Compound & Space group & System & observed & Method & Remark & Result \\
\hline
antiperovskite Sc3AlC & Pm-3m & - & - & PBE & - & volume 18.4 Å³ per atom \\
InGaPAs & Pmn21 & -2% biaxial strain in the (001) plane & - & PBE & - & lattice constant a 4.057 Å; lattice constant b 8.103 Å; lattice constant c 5.957 Å; density 4.926 g/cm³; mean distance to the nearest neighbour 2.440 Å; shortest distance from As to its first shell of neighbours 2.479 Å \\
ordered NaBeAs0.5Sb0.5 & P-6m2 & - & - & SCAN & - & hole mass (harmonic mean over directions) 0.308 m_e \\
WCrB8 & C2/m & - & - & PBE & - & density of states within about 0.2 eV of the Fermi level 0.116 states/eV per atom \\
CuBr-IV & - & - & CuBr (F-43m): formation enthalpy = -0.5421 eV/atom (298 K) & LDA & - & formation energy -0.43 eV per atom \\
PbCdSeTe & R3m & uniaxially strained by -1.6% along [0001] & - & PET-OMat-S (machine-learned potential) & without LO-TO splitting & highest zone-center phonon frequency 125 cm⁻¹ \\
Sr2ZrSnO6 & P4/mmm & - & - & mBJ & doubtful & hole mass (harmonic mean over directions) 1.732 m_e \\
PbAl2SnO6 & P4/mmm & - & - & MACE-MPA-0 (machine-learned potential) & - & shear modulus (Hill average) 50.91 GPa; Young's modulus (Hill average) 138.6 GPa; elastic constant C11 211.8 GPa; elastic constant C12 163.9 GPa; elastic constant C13 123.8 GPa; elastic constant C33 256.8 GPa \\